We ran DFT-LDA on AlScN2 in #123 and found that its alloy formation enthalpy from the Fm-3m parent compounds ScN and AlN is 182.7 meV atom⁻¹, its G_VRH is 192.8 GPa, its Young's modulus (Voigt–Reuss–Hill average) is 457.5 GPa, its ν_VRH is 0.186, its longitudinal wave speed cL in a polycrystal is 10.83 km s⁻¹ and its speed of sound (shear waves, polycrystal) is 6.723 km s⁻¹.

We ran r2SCAN meta-GGA on AlSc3N4 in #221 (remark: doubtful: it includes the strain energy of another functional's geometry) and found that its alloy formation enthalpy from the Fm-3m parent compounds ScN and AlN is 144.6 meV atom⁻¹.